According to PBEsol on HSE06 geometries, C on N's site next to Ti on Al's site in wurtzite AlN in P63mc (charge -1, spin 1/2, about Cs symmetry, nucleus: N with 3 Al at 1.85 to 1.86 Å and 1 Ti at 2.10 Å, 2.1 Å from the atom with the most spin) has a ¹⁴N isotropic hyperfine coupling constant of -3.62 MHz, a nitrogen-14 anisotropic hyperfine parameter (A∥ − a)/2 of 1.40 MHz, a CQ(¹⁴N) of 0.30 MHz and a spin-up minus spin-down electron count in the atom's Voronoi cell of 0.044 electrons.
At the r2SCAN on HSE06 geometries level, substitutional Sc on the Si site in sinoite (disilicon dinitride oxide) (charge +1, spin 1, about C1 symmetry, nucleus: N with 2 Si at 1.73 Å and 1 Sc at 2.08 Å, 3.0 Å from the atom with the most spin) (remark: in a test radical the isotropic part was over 25% off the all-electron value) shows a ¹⁴N isotropic hyperfine coupling constant of 17.7 MHz and a nitrogen-14 anisotropic hyperfine parameter (A∥ − a)/2 of 14.8 MHz.